DFT results

Calculations on B–N bond cleavage in adsorbed BN on Ir(111), leaving B* and N* with r2SCAN+rVV10//rev-vdW-DF2 (remark: not checked against measurements) yield an energy of reaction with all species adsorbed separately of -0.48 eV. With ωB97M-V//r2SCAN+rVV10, we obtain for the reaction aniline → NHPh* + H* (by N-H scission, opening one of the surface's Si-O bonds) on α-cristobalite SiO$_{2}$(101) with 4.9 Q³ silanols per nm² (1.63 nm² cell) (remark: not checked against measurements) a ΔE$_{rxn}$ (separated reactants → adsorbed products) of 0.71 eV. With rev-vdW-DF2//r2SCAN+rVV10, we obtain for the reaction Hf(NMe2)4 → HfC8H24N4(H)* (in which the surface's O-H bond parts, with what it took from the surface in brackets; Hf(NMe2)4 = tetrakis(dimethylamido)hafnium) at a full inhibitor layer of trimethoxy(propyl)silane (bound by Si(nPr)(OMe)3 + H* → SiC5H13O2* + CH4O; 2.5 per nm²) on a-HfO$_{2}$ slab with 6.7 surface OH per nm² (1.19 nm² cell) (remark: not checked against measurements; one patch of a glass that a learned potential made) a ΔE$_{rxn}$ (separated reactants → adsorbed products) of 0.19 eV. Calculations on the reaction Ru(dmbd)(CO)3* + O* → Ru(dmbd)(CO)2* + CO2* on Ru(10-11) (dmbd: 2,3-dimethylbutadiene) with optB88-vdW//rev-vdW-DF2 (remark: this method puts whole depositions too far uphill) yield an energy of reaction with all species adsorbed separately of 0.67 eV. Calculations on dissociation of adsorbed MoO(acac) into adsorbed MoO and adsorbed acetylacetonate on the (110) surface of Mo (acac: acetylacetonate) with optB88-vdW//rev-vdW-DF2 (remark: this method puts whole depositions too far uphill) yield an energy of reaction with all species adsorbed separately of 0.51 eV. With RPBE//rev-vdW-DF2, we obtain for the dissociation of SiH$_{4}$* into SiH$_{3}$* and H* on the Si-terminated C54 TiSi$_{2}$(111) surface precovered with 17.6 Ti atoms/nm² (1.36 nm² cell) (remark: not checked against measurements; an adsorbed state may be short-lived; it may split as it lands; the program warned about an electronic state) an energy of reaction with all species adsorbed separately of -2.22 eV. With optB88-vdW//rev-vdW-DF2, we obtain for bond cleavage in Mo(NH$_{2}$)(CO)$_{3}$* yielding Mo(NH)(CO)$_{3}$* and H* on the Mo/N-terminated (001) facet of β-phase Mo$_{2}$N (remark: this method puts whole depositions too far uphill) an energy of reaction with all species adsorbed separately of -0.08 eV. With rev-vdW-DF2, we obtain for the reaction RhH(CO)$_{4}$* + O* → RhH(CO)$_{3}$* + CO$_{2}$* on the Rh(111) surface (remark: this method puts whole depositions too far uphill; a bond is so stretched that an adsorbate may be little more than its pieces) an energy of reaction with all species adsorbed separately of -0.17 eV. Calculations on the reaction Mo(C6H6)* → Mo* + C6H6* on Si-terminated tetragonal MoSi2(112) with rev-vdW-DF2 (remark: this method puts whole depositions too far uphill) yield an energy of reaction with all species adsorbed separately of 1.73 eV. Calculations on the reaction Zn(C2H5)F* → ZnF* + C2H5* on W(110) with optB88-vdW//rev-vdW-DF2 (remark: this method puts whole depositions too far uphill; an adsorbate has partly split) yield an energy of reaction with all species adsorbed separately of -0.45 eV. Calculations on the reaction HexSH → C6H13S* + H* (by S-H scission; HexSH = hexanethiol) on clean copper (111) surface (0.88 nm² cell) with rev-vdW-DF2//r2SCAN+rVV10 (remark: not checked against measurements) yield a reaction energy to the adsorbed products relative to the separated reactants (annealed surface) of -1.62 eV. With r2SCAN+rVV10//rev-vdW-DF2, we obtain for the reaction Ti(CH3)(Cp)* → Ti(Cp)* + CH3* on N/Ti-terminated TiN(100) (remark: this method puts whole depositions too far uphill) an energy of reaction with all species adsorbed separately of 1.05 eV. Calculations on the reaction of AlCl* with H* forming Al* and HCl* on Al/Co-terminated CoAl(110) with RPBE//rev-vdW-DF2 (remark: this method puts whole depositions too far uphill) yield an energy of reaction with all species adsorbed separately of 2.55 eV. Calculations on the reaction O-H* + AlMe3 → O-AlMe2* + CH4 (AlMe3 = trimethylaluminium) on a-Al$_{2}$O$_{3}$ slab with 7.2 surface OH per nm² (1.11 nm² cell) with r2SCAN+rVV10 (remark: not checked against measurements; one patch of a glass that a learned potential made; the slab has a lower form) yield a ΔE$_{rxn}$ (separated reactants → adsorbed products) of -3.58 eV, a ΔE$_{rxn}$ (separated reactants → separated products) of -3.37 eV and a by-product desorption energy of 0.20 eV.